* 3C-gallium phosphide, N substituting for P: hybrid DFT (HSE06) (remark: a charge may not be stable) highest thermodynamically stable charge state 0.00 e, lower limit of the stable charge states -1 e